Computed values

[PET-OMat-S (machine-learned potential)] Sn5Ge10Pb (P3m1), +2% equibiaxial strain in (0001): volume = 29.9 Å³/atom